Simulation summary

quartz-type GeO2, substitutional Ir on the Ge site, 1 in 9 | HLE16 | M_tot per cell 1.001 Bohr magnetons | max. atomic spin moment ms 0.651 Bohr magnetons
monoclinic O7PbTi3 (P21/m), substitutional Ag on the Pb site, 1 in 4 | r²SCAN+rVV10 | M_tot per cell 1 Bohr magnetons | max. atomic spin moment ms 0.422 Bohr magnetons
NiSO4 (Cmcm), neutral Ni-on-S antisite, 36-atom cell | PBEsol (remark: not the ground state) | M_tot per cell 12 Bohr magnetons | max. atomic spin moment ms 1.556 Bohr magnetons
tetragonal AlFeLa2O6 (I4/m), substitutional Ru on the Fe site, 1 in 4 | r²SCAN+rVV10 (remark: not the ground state) | M_tot per cell 16 Bohr magnetons | max. atomic spin moment ms 4.017 Bohr magnetons
monoclinic ordered Cs0.4Li0.6At (C2/m), substitutional Pb on the Li site (6-fold site), 1 in 9 | r2SCAN | M_tot per cell 1 Bohr magnetons | max. atomic spin moment ms 0.486 Bohr magnetons
triclinic N6Zn (P1), substitutional In on the Zn site, 1 in 4 | r²SCAN+D4 | M_tot per cell 1 Bohr magnetons | max. atomic spin moment ms 0.201 Bohr magnetons
tetragonal Cu2O8Sr5 (I4/mmm), neutral N interstitial, 45-atom cell | r2SCAN | M_tot per cell 1 Bohr magnetons | max. atomic spin moment ms 0.501 Bohr magnetons
face-centered cubic Ni, substitutional Rh, 1 in 27 | r2SCAN (remark: doubtful) | M_tot per cell 20.85 Bohr magnetons
Zn3Ta2O8 (C2/c), Bi substituting for Zn (site 1 of 2), 1 in 6 | MGGAC | M_tot per cell 0.998 Bohr magnetons | max. atomic spin moment ms 0.372 Bohr magnetons
macedonite (O3PbTi), substitutional Rh on the Pb site, 1 in 8 | MVS | M_tot per cell 1.018 Bohr magnetons | max. atomic spin moment ms 0.748 Bohr magnetons
Cd9SnSe8 (R3m), far pair | SOGGA (remark: doubtful: the moment doesn't fit the electron count, so bands are partly filled on this k-mesh) | M_tot per cell 0.998 Bohr magnetons | max. atomic spin moment ms 0.136 Bohr magnetons
rhombohedral NiO6Y2Zn (R-3), substitutional Al on the Zn site, 1 in 4 | PBEsol | M_tot per cell 1 Bohr magnetons | max. atomic spin moment ms 0.251 Bohr magnetons
tetragonal Bi2MnS4 (I41/amd), substitutional Cd on the Bi site, 1 in 8 | LDA (remark: doubtful) | M_tot per cell 0.087 Bohr magnetons | max. atomic spin moment ms 4.161 Bohr magnetons
tetragonal CoGe3Ni4Y2 (P-4m2), substitutional As on the Ge site (5-fold site), 1 in 9 | LDA (remark: doubtful) | M_tot per cell 5.66 Bohr magnetons
monoclinic La2O9SiTi2 (C2/m), substitutional vanadium on the Ti site (site 1 of 2), 1 in 4 | PBEsol+SOC (remark: doubtful) | M_tot per cell 0.997 Bohr magnetons
tetragonal Br7Mn2Rb3 (I4/mmm), neutral Rb monovacancy (12-fold site), 24-atom cell | PBEsol+U (remark: not the ground state) | M_tot per cell 19 Bohr magnetons | max. atomic spin moment ms 4.563 Bohr magnetons
monoclinic La2O12W3 (C2/c), substitutional Cu on the W site (4-fold site), 1 in 6 | PBEsol | M_tot per cell 1 Bohr magnetons | max. atomic spin moment ms 0.534 Bohr magnetons
β-GaSe (P63/mmc), Be substituting for Ga, 6.25% Be | PBEsol+D3(BJ) (remark: doubtful) | M_tot per cell 0.175 Bohr magnetons | max. atomic spin moment ms 0.011 Bohr magnetons
orthorhombic MgO3V (Cmcm), substitutional Ti on the vanadium site, 1 in 6 | BEEF-vdW | M_tot per cell 5 Bohr magnetons | max. atomic spin moment ms 0.998 Bohr magnetons
tetragonal GeHfO4 (I41/a), substitutional Ir on the Hf site, 1 in 10 | BLYP | M_tot per cell 0.999 Bohr magnetons | max. atomic spin moment ms 0.658 Bohr magnetons
BaB2HfO6 (R-3), Sc substituting for Hf, 1 in 4 | mBEEF | M_tot per cell 0.999 Bohr magnetons | max. atomic spin moment ms 0.079 Bohr magnetons
monoclinic HfMgO6Y2 (P21/c), neutral Mg monovacancy, 40-atom cell | HLE16 | M_tot per cell 2 Bohr magnetons | max. atomic spin moment ms 0.317 Bohr magnetons
triclinic ordered Ga0.75Al0.25P (P-1), neutral interstitial P, 32-atom cell | r²SCAN+D4 (remark: doubtful: the moment doesn't fit the electron count, so bands are partly filled on this k-mesh) | M_tot per cell 0.874 Bohr magnetons | max. atomic spin moment ms 0.230 Bohr magnetons
n = 2 Ruddlesden–Popper O7Sr3Ti2, substitutional Mo on the Sr site (12-fold site), 8.33% Mo | PBEsol (remark: doubtful: the moment doesn't fit the electron count, so bands are partly filled on this k-mesh) | M_tot per cell 3.564 Bohr magnetons | max. atomic spin moment ms 2.187 Bohr magnetons
rhombohedral Al3As5Ga4P2 (R3m), substitutional Fe on the Ga site (site 3 of 4), 1 in 12 | SCAN+rVV10 | M_tot per cell 5 Bohr magnetons | max. atomic spin moment ms 3.571 Bohr magnetons
monoclinic F5SrY (C2/c), substitutional Ti on the Y site, 1 in 4 | r²SCAN+rVV10 | M_tot per cell 1 Bohr magnetons | max. atomic spin moment ms 0.821 Bohr magnetons
chalcopyrite CuGaS2 (I-42d), substitutional Sn on the Ga site, 1 in 8 | r2SCAN (remark: doubtful) | M_tot per cell 0.111 Bohr magnetons | max. atomic spin moment ms 0.019 Bohr magnetons
rhombohedral O9Te4 (R-3), substitutional Ag on the Te site (6-fold site), 1 in 8 | LDA (remark: doubtful: the moment doesn't fit the electron count, so bands are partly filled on this k-mesh) | M_tot per cell 0.513 Bohr magnetons | max. atomic spin moment ms 0.024 Bohr magnetons
rhombohedral Fe3Sb2Ti2 (R3m), neutral H interstitial, 28-atom cell | mBJ (remark: doubtful: the run may have ended in a false, metastable or unconverged electronic or spin state) | M_tot per cell 12.96 Bohr magnetons | max. atomic spin moment ms 2.201 Bohr magnetons
orthorhombic AuCsPRb (Amm2), neutral Au monovacancy, 32-atom cell | r2SCAN (remark: doubtful: the moment doesn't fit the electron count, so bands are partly filled on this k-mesh) | M_tot per cell 0.777 Bohr magnetons | max. atomic spin moment ms 0.155 Bohr magnetons
In3GaAl3N7 (R3m), neutral In vacancy (site 2 of 3), 42-atom cell | r2SCAN | M_tot per cell 3 Bohr magnetons | max. atomic spin moment ms 0.658 Bohr magnetons
rhombohedral CaNi4O8 (R-3m), substitutional Co on the Ni site (site 1 of 2), 1 in 8 | HISS | M_tot per cell 3 Bohr magnetons | max. atomic spin moment ms 1.744 Bohr magnetons